Computed values

- tetragonal TbFe₂B₂ (space group I4/mmm): HSE12 atomic volume 12.4 Å³ per atom
- tetragonal V₃W (space group P4/mmm): r²SCAN calculated energy band gap 0.00 eV
- monoclinic Sr₂P₂O₇ (space group C2/m): r²SCAN minimum distance from P to its nearest neighbors 1.517 Å, first-shell P bond distance (max.) 1.607 Å
- orthorhombic Ca₂AgAuCu₂Si₄ (space group C222): PET-OMat-S (machine-learned potential) ΔHf -0.38 eV/atom